DFT results

Q: What does r2SCAN with HSE06 band edges give for interstitial Mg in MgCuAs (P4/nmm) (in the growth that favours it most) (remark: further charges may be stable)?
A: The formation energy with the Fermi level at midgap is 2.84 eV.

Q: What does DFT-r2SCAN give for the 193Ir Mössbauer spectrum of Sc$_8$RuIr$_2$ (C2/m, monoclinic)?
A: The Mössbauer quadrupole splitting of iridium is -3.91 mm/s, the EFG V$_{zz}$ (Ir) is -22.9 ×10²¹ V/m² and the EFG asymmetry (Ir) is 0.83.

Q: What does DFT-r2SCAN give for BaTaNiS$_3$ (P2$_1$/m, monoclinic)?
A: The sulfur 3p band centre (filled states only, valence band top at zero) is -4.78 eV.

Q: What does DFT-r2SCAN give for CuZnGaSe3 (Cm)?
A: The RMS atomic displacement (Ga, a axis, 298 K) is 0.097 Å, the rms displacement u$_{rms}$ of Ga along [010] at T = 298 K is 0.101 Å, the Ga c-axis RMS displacement at 298 K is 0.102 Å, the RMS atomic displacement (Se, a axis, 298 K) is 0.095 Å, the rms displacement u$_{rms}$ of Se along [010] at T = 298 K is 0.098 Å and the Se c-axis RMS displacement at 298 K is 0.097 Å.

Q: What does r2SCAN shifted to the HSE06 gap give for CaIr(BO3)2 (R-3)?
A: The refractive index at a wavelength of 589 nm is 1.92.

Q: What does r2SCAN+rVV10 with HSE06 band edges give for MoSi2-type OsAl$_2$(001) on top of orthorhombic bismuth trifluoride (010) (remark: this method missed its lab check)?
A: The conduction-band offset (OsAl$_2$ minus BiF$_3$) is 0.72 eV.

Q: What does HSE06 + SOC give for CaMg$_2$Bi$_2$ (P$\bar{3}$m1, trigonal)?
A: The intrinsic S at 300 K is 6 uV/K.

Task: estimate the HSE06 + SOC result for Rb$_2$SnAs$_2$ (Ibam, orthorhombic).
Answer: σ$_{aa}$/τ at zero doping and T = 900 K 0.00019 ×10¹⁸ per Ω m s, conductivity-to-relaxation-time ratio (undoped, b direction, 900 K) 0.00019 ×10¹⁸ per Ω m s and relaxation-time-normalized electrical conductivity of the undoped crystal parallel to the c axis at 900 K 0.00052 ×10¹⁸ per Ω m s